| crystal | space group | system | theory | remark | result |
|---|---|---|---|---|---|
| monoclinic N | No. 15 | at a pressure of 2 GPa | SevenNet-0+D3(BJ) (machine-learned potential) | - | lowest optical phonon at the zone centre (negative if imaginary) 102.0 cm⁻¹ |
| cubic Rh-Co compound RhCo7 | No. 225 | - | HSE06 | doubtful: the run may have ended in a false, metastable or unconverged electronic or spin state | lowest optical phonon at the zone centre (negative if imaginary) 123.7 cm⁻¹ |
| orthorhombic BaY2O4 (barium yttrium oxide) | No. 63 | fixed BaLa2O4 cell | PBEsol | - | lowest optical phonon at the zone centre (negative if imaginary) -118.6 cm⁻¹ |
| orthorhombic Ga4N3As | No. 25 | - | HSE06 | - | lowest optical phonon at the zone centre (negative if imaginary) 90.70 cm⁻¹ |
| stannite Cu2ZnSiTe4 | - | [110] axis strained uniaxially by -0.75% | PET-OMAD-S (machine-learned potential) | - | lowest optical phonon at the zone centre (negative if imaginary) 50.51 cm⁻¹ |
| monoclinic Sc-Rh compound Sc5Rh | No. 12 | - | r²SCAN | - | lowest optical phonon at the zone centre (negative if imaginary) 104.6 cm⁻¹ |
| Ni2AuCd | P4/mmm | -1% uniaxial strain along [100] | PET-MAD-S 1.6 (machine-learned potential) | - | lowest optical phonon at the zone centre (negative if imaginary) 96.54 cm⁻¹ |
| SrCuAgSiSSe3 | P1 | on the lattice of SrCuAgGeSSe3 | r²SCAN | - | lowest optical phonon at the zone centre (negative if imaginary) 27.88 cm⁻¹ |
| rhombohedral NaRhS2 (sodium rhodium sulfide) | No. 166 | - | LDA | - | lowest optical phonon at the zone centre (negative if imaginary) 133.4 cm⁻¹ |
| monoclinic CsGaTe2 (cesium gallium telluride) | No. 5 | - | PBEsol | - | lowest optical phonon at the zone centre (negative if imaginary) 20.69 cm⁻¹; mean electronic relative permittivity 4.864; long-wavelength refractive index (mean over directions) 2.205 |
| tetragonal FePtP (iron platinum phosphide) | No. 129 | - | SevenNet-l3i5 (machine-learned potential) | - | lowest optical phonon at the zone centre (negative if imaginary) 58.06 cm⁻¹ |
| cubic Mg-Mo-Ru-Ir compound MgMoRuIr | No. 216 | fixed MgTaRuIr cell | PBEsol | - | lowest optical phonon at the zone centre (negative if imaginary) 121.5 cm⁻¹ |
| rhombohedral HfSnPtSe6 (hafnium tin platinum selenide) | No. 146 | at a pressure of 3 GPa | r²SCAN+D3(BJ) | - | lowest optical phonon at the zone centre (negative if imaginary) 21.35 cm⁻¹ |
| YMoPb | P4/nmm | - | r²SCAN | - | lowest optical phonon at the zone centre (negative if imaginary) -56.76 cm⁻¹ |
| orthorhombic Lu2HfO5 (lutetium hafnium oxide) | No. 63 | - | r²SCAN | - | lowest optical phonon at the zone centre (negative if imaginary) 75.80 cm⁻¹; mean lattice thermal conductivity at 300 K 11.95 W/(m K); mean lattice thermal conductivity at 300 K with a single isotope of each element 11.96 W/(m K) |
| Sn4SSe2Te | P2/m | on the lattice of Pb4SSe2Te | PBEsol | - | lowest optical phonon at the zone centre (negative if imaginary) -89.47 cm⁻¹ |